Sc₆PtZn₅ (Cmmm, orthorhombic) by r²SCAN -> L* value 74, a* 0.00, CIELAB b* 5, C* 5